DFT results

r2SCAN meta-GGA run on Ba-Ag-Cu compound Ba2AgCu (#160), -3% biaxial strain in the (11-20) plane finished: strain along the (11-20) plane normal = 2.077 %
r2SCAN meta-GGA run on KPtO6I (#149), -0.75% biaxial strain in the (11-20) plane finished: strain along the (11-20) plane normal = 0.494 %
HSE06 hybrid DFT run on lithium strontium phosphide (LiSrP) (#187), +2.4% biaxial strain in the (11-20) plane finished: strain along the (11-20) plane normal = -0.823 %
r2SCAN meta-GGA run on In2Al4P3Sb3 (#156), -2% biaxial strain in the (11-20) plane finished: strain along the (11-20) plane normal = 1.440 %
DFT (PBEsol) run on cesium plutonium chloride (Cs2PuCl6) (#164), +1.6% biaxial strain in the (11-20) plane finished: strain along the (11-20) plane normal = -0.901 %
r2SCAN meta-GGA run on ordered Sc0.5Al0.5N (#156), +1% biaxial strain in the (11-20) plane finished: strain along the (11-20) plane normal = -0.854 %
HSE06 hybrid DFT run on ordered PbS0.8Te0.2 (#166), +2% biaxial strain in the (11-20) plane finished: strain along the (11-20) plane normal = -1.434 %
r2SCAN meta-GGA run on Pt-Ni-Al compound Pt2NiAl3 (#160), +1% biaxial strain in the (11-20) plane finished: strain along the (11-20) plane normal = -1.617 %
r2SCAN meta-GGA run on WC-type HfS, -1.2% biaxial strain in the (11-20) plane finished: strain along the (11-20) plane normal = 1.057 %
r2SCAN meta-GGA run on corundum-type In2O3 (#167), +0.75% biaxial strain in the (11-20) plane finished: strain along the (11-20) plane normal = -0.698 %
r2SCAN meta-GGA run on Ga2AlN2P (#156), -2% biaxial strain in the (11-20) plane finished: strain along the (11-20) plane normal = 1.307 %
r2SCAN meta-GGA run on ZnGa4P4S (#160), +1% biaxial strain in the (11-20) plane finished: strain along the (11-20) plane normal = -0.513 %